DFT results

When Nb on Hf's site next to a vacancy of O in monoclinic HfO2 (P21/c) (charge -1, spin 1, on the O site with 4 Hf at a mean 2.20 Å, about C1 symmetry, nucleus: O with 3 Hf at 2.04 to 2.13 Å, 3.52 Å from the atom with the most spin) is calculated with DD-PBE0 on HSE06 geometries, the isotropic ¹⁷O hyperfine coupling a is -3.34 MHz, the axial ¹⁷O hyperfine coupling b (A∥ = a + 2b) is -1.46 MHz and the net spin on the atom (in its Voronoi cell) is 0.030 electrons. When Si on Al's site next to Zn on Al's site in alpha-Al2O3 (R-3c) (charge -1, spin 1/2, about C1 symmetry, nucleus: O with 1 Si at 1.74 Å and 3 Al at 1.88 to 2.09 Å, 1.74 Å from the atom with the most spin) is calculated with DD-PBE0 on HSE06 geometries (remark: this charge is never the stable one), the isotropic ¹⁷O hyperfine coupling a is -97.4 MHz, the axial ¹⁷O hyperfine coupling b (A∥ = a + 2b) is -7.80 MHz and the net spin on the atom (in its Voronoi cell) is 0.052 electrons. We ran HSE06 hybrid DFT on the Al_Zr–Ta_Hf center in ordered Hf₀.₅Zr₀.₅O₂ (Pc) (polar orthorhombic phase, Hf and Zr in alternate (001) planes, charge -1, spin 1/2, about C1 symmetry, nucleus: O with 2 Zr at 2.10 to 2.22 Å, 1 Ta at 2.16 Å and 1 Hf at 2.25 Å, 2.16 Å from the atom with the most spin) and found that its isotropic ¹⁷O hyperfine coupling a is 0.35 MHz, its axial ¹⁷O hyperfine coupling b (A∥ = a + 2b) is -4.60 MHz, its quadrupole coupling eQVzz/h of ¹⁷O is -1.90 MHz, its field-gradient asymmetry η is 0.34, its net spin on the atom (in its Voronoi cell) is 0.041 electrons and its net p spin on the atom (in its PAW sphere) is 0.011 electrons. When the C_O–Ga_Zr center in baddeleyite (zirconium oxide) (charge +2, spin 1/2, on the O site with 3 Zr at a mean 2.09 Å, about C1 symmetry, nucleus: O with 1 C at 1.34 Å and 2 Zr at 2.18 to 2.22 Å, 1.34 Å from the atom with the most spin) is calculated with HSE06 hybrid DFT, the isotropic ¹⁷O hyperfine coupling a is -7.00 MHz, the axial ¹⁷O hyperfine coupling b (A∥ = a + 2b) is -14.2 MHz, the quadrupole coupling eQVzz/h of ¹⁷O is -6.96 MHz, the field-gradient asymmetry η is 0.80, the net spin on the atom (in its Voronoi cell) is 0.086 electrons and the net s spin on the atom (in its PAW sphere) is 0.001 electrons. We ran r2SCAN on HSE06 geometries on the Ca_Ga–Liᵢ center in β-gallia (C2/m) (charge +1, spin 1/2, on the Ga site with 6 O at a mean 2.00 Å, about C1 symmetry, nucleus: O with 2 Ga at 1.91 to 2.07 Å and 1 Ca at 2.31 Å, with the most spin) (remark: in a test radical the isotropic part was over 25% off the all-electron value) and found that its isotropic ¹⁷O hyperfine coupling a is -92.7 MHz and its axial ¹⁷O hyperfine coupling b (A∥ = a + 2b) is -108 MHz. We ran DD-PBE0 on HSE06 geometries on the Ag_Zn–Va_Zn center in wurtzite zinc(II) oxide (P6₃mc) (charge -2, spin 1/2, about Cs symmetry, nucleus: O with 2 Zn at 1.89 Å and 1 Ag at 1.97 Å, 1.97 Å from the atom with the most spin) and found that its isotropic ¹⁷O hyperfine coupling a is -27.1 MHz, its axial ¹⁷O hyperfine coupling b (A∥ = a + 2b) is -43.3 MHz and its net spin on the atom (in its Voronoi cell) is 0.267 electrons. When Ti on Hf's site next to a vacancy of Si in HfSiO4 (I41/amd) (charge -3, spin 1/2, about Cs symmetry, nucleus: O with 2 Hf at 1.92 to 1.97 Å, 2.6 Å from the atom with the most spin) is calculated with HSE06 hybrid DFT, the isotropic ¹⁷O hyperfine coupling a is -8.27 MHz, the axial ¹⁷O hyperfine coupling b (A∥ = a + 2b) is -3.34 MHz, the quadrupole coupling eQVzz/h of ¹⁷O is 2.04 MHz, the field-gradient asymmetry η is 0.10, the net spin on the atom (in its Voronoi cell) is 0.016 electrons and the net s spin on the atom (in its PAW sphere) is 0.001 electrons. We ran DD-PBE0 on HSE06 geometries on Fe_Y in cubic yttrium(III) oxide (Ia-3) (charge +1, spin 2, on the Y site with 6 O at a mean 2.28 Å, about Ci symmetry, nucleus: O with 1 Fe at 2.24 Å and 3 Y at 2.24 to 2.29 Å, 2.24 Å from the atom with the most spin, mean of 2 alike) and found that its isotropic ¹⁷O hyperfine coupling a is -12.1 MHz, its axial ¹⁷O hyperfine coupling b (A∥ = a + 2b) is -4.26 MHz, its quadrupole coupling eQVzz/h of ¹⁷O is -2.70 MHz and its net spin on the atom (in its Voronoi cell) is 0.110 electrons. When interstitial O next to interstitial O in hexagonal La2O3 (P-3m1) (charge -1, spin 1/2, about C1 symmetry, nucleus: O with 6 O at 2.41 to 2.65 Å and 6 La at 2.53 to 2.72 Å, part of the defect and with the most spin) is calculated with r2SCAN on HSE06 geometries (remark: this charge is never the stable one; in a test radical the isotropic part was over 25% off the all-electron value), the isotropic ¹⁷O hyperfine coupling a is -83.3 MHz and the axial ¹⁷O hyperfine coupling b (A∥ = a + 2b) is -108 MHz. When Li on Mg's site next to interstitial H in MgO (Fm-3m) (charge -1, spin 1/2, about C3v symmetry, nucleus: O with 1 H at 1.90 Å and 5 Mg at 1.98 to 2.14 Å, 1.9 Å from the atom with the most spin, mean of 3 alike) is calculated with HSE06 hybrid DFT (remark: this charge is never the stable one), the isotropic ¹⁷O hyperfine coupling a is -109 MHz, the axial ¹⁷O hyperfine coupling b (A∥ = a + 2b) is -21.5 MHz, the quadrupole coupling eQVzz/h of ¹⁷O is 0.63 MHz, the field-gradient asymmetry η is 0.73, the net spin on the atom (in its Voronoi cell) is 0.128 electrons and the net s spin on the atom (in its PAW sphere) is 0.013 electrons. We ran PBEsol on HSE06 geometries on the Mg_Ti–Va_O center in rutile (titania) (charge -1, spin 1/2, about C1 symmetry, nucleus: O with 2 Ti at 1.83 to 1.97 Å and 1 Mg at 1.97 Å, 1.97 Å from the atom with the most spin) and found that its isotropic ¹⁷O hyperfine coupling a is 1.16 MHz, its axial ¹⁷O hyperfine coupling b (A∥ = a + 2b) is -0.38 MHz and its net spin on the atom (in its Voronoi cell) is -0.005 electrons. When Zn on Ti's site in tetragonal SrTiO3 (I4/mcm) (charge -1, spin 1/2, about C1 symmetry, nucleus: O with 2 Ti at 1.98 to 2.10 Å and 3 Sr at 2.70 to 2.80 Å, 2.34 Å from the atom with the most spin) is calculated with DD-PBE0 on HSE06 geometries (remark: this charge is never the stable one; some of the distortion may be the host's own), the isotropic ¹⁷O hyperfine coupling a is -41.7 MHz, the axial ¹⁷O hyperfine coupling b (A∥ = a + 2b) is -64.4 MHz, the quadrupole coupling eQVzz/h of ¹⁷O is -6.68 MHz and the net spin on the atom (in its Voronoi cell) is 0.409 electrons.